Computed values

Cs2BaSrAsSb (space group Pmm2, No. 25) by PET-OMAD-S+D3(BJ) (machine-learned potential) => energy of mixing ΔE_mix (reference states: Cs2Sr2AsSb and Cs2Ba2AsSb, both in space group P4mm) 9.574 meV/atom